DFT results

Compound & Space group & experiment & Theory & Remark & Enthalpy of formation [eV per atom] \\
\hline
Y$_3$Au$_2$Ga & P4/mmm & - & rev-vdW-DF2 & - & -0.8 \\
MgZn$_2$Sb$_2$ & P-3m1 & - & DFT-HSE06 & doubtful: it includes the strain energy of another functional's geometry & -0.2 \\
TiIrRhGa & F-43m & - & DFT-HSE06 & doubtful: it includes the strain energy of another functional's geometry & -1.0 \\
In4PbGe3Te4 & Cm & - & DFT-HSE06 & doubtful: it includes the strain energy of another functional's geometry & -0.2 \\
CrAg$_3$S$_4$ & P-43m & - & DFT-HSE06 & doubtful & -0.2 \\
TiAu$_2$Ga & Fm-3m & - & PET-OMAD-S (machine-learned potential) & - & -0.4 \\
WVN & C2/m & - & DFT-HSE06 & doubtful: it includes the strain energy of another functional's geometry & -0.5 \\
ZnSnP$_2$ & R3m & ZnSnP2 (I-42d): formation enthalpy = -86.6 kJ/mol & DFT-r2SCAN & - & -0.2 \\
Ti$_3$Pb & P6$_3$/mmc & - & DFT-PBEsol & - & -0.1 \\
PdAu$_2$Zn & I-4m2 & - & MACE-MPA-0 (machine-learned potential) & - & -0.3 \\
Cd$_5$Sn$_3$Se$_8$ & R-3m & - & r2SCAN+rVV10 & doubtful: it includes the strain energy of another functional's geometry & -0.6 \\
ordered Ge$_{0.25}$Si$_{0.75}$ & I-42d & - & DFT-PBEsol & - & 0.0 \\
Co$_5$Pt & Cmmm & - & DFT-HSE06 & - & -0.3 \\
RhPt & R-3m & - & DFT-r2SCAN & - & 0.0 \\
Sc3GaAlN5 & I4mm & - & DFT-r2SCAN & - & -1.5 \\
InSeF & C2/m & - & rSCAN & doubtful: it includes the strain energy of another functional's geometry & -1.6 \\
CaIr$_2$As$_2$ & I4/mmm & - & DFT-r2SCAN & - & -0.6 \\
TiWP & Pmmn & - & DFT-PBEsol & - & -0.7 \\
Mg4VO5 & I4/m & - & rSCAN & not the ground state; doubtful: it includes the strain energy of another functional's geometry & -2.9 \\
Ba$_3$Al$_4$O$_9$ & R-3m & - & DFT-r2SCAN & - & -3.0 \\
Ba$_2$AlTaO$_6$ & P4/mmm & - & DFT-HSE06 & - & -3.1 \\
CsO4I & F-43m & - & PBEsol+D3(BJ) & - & -0.7 \\
La2Ti4PdRh3 & Amm2 & - & DFT-r2SCAN & - & -0.6 \\
LuOsSi$_3$ & I4mm & - & DFT-PBEsol & - & -0.6 \\